Simulation summary

substrate-free HfO$_{2}$ film with a thickness of 4 cation layers, cut parallel to the (001) plane of the polar Pca21 crystal, spontaneous polarization along c, positive termination takes up 1 OH⁻ and negative termination 1 H⁺, both per 26 Å²; LDA on r2SCAN+rVV10 geometries (remark: not checked against measurements); surface energy σ (mean of both faces, relative to the crystal and free H2O at 0 K): 1.35 J/m²; relative energy ΔE taking the bulk m-phase (P21/c) and isolated H$_{2}$O at 0 K as zero: 601.8 meV per cation; E$_{rel}$ of the parent crystal (reference: bulk monoclinic P21/c): 48.6 meV per cation
substrate-free ZrO$_{2}$ film with a thickness of 8 cation layers, cut parallel to the (111) plane of the polar Pca21 crystal, polar along c, each face carrying 4 H$_{2}$O per 46 Å² cell, with 1 H⁺ fewer on the positive face and 1 more on the negative face; PBEsol on r2SCAN+rVV10 geometries (remark: not checked against measurements); surface energy σ (mean of both faces, relative to the crystal and free H2O at 0 K): -0.40 J/m²; relative energy ΔE taking the bulk m-phase (P21/c) and isolated H$_{2}$O at 0 K as zero: -19.0 meV per cation; E$_{rel}$ of the parent crystal (reference: bulk monoclinic P21/c): 52.3 meV per cation; change in total energy per cell when the adsorbate-free film takes up H$_{2}$O (negative if stabilizing): -10.150 eV